{"compound": "antiperovskite Y3InC", "system": "+2.4% (110) biaxial strain", "method": "DFT (PBEsol)", "strain energy per atom [meV atom⁻¹]": 14.55, "mean in-plane stress (negative in compression) [GPa]": 4.252}
{"compound": "LiGdSiO4", "space_group": "Pnma", "method": "PBE+U", "volume [Å³ per atom]": 12.7}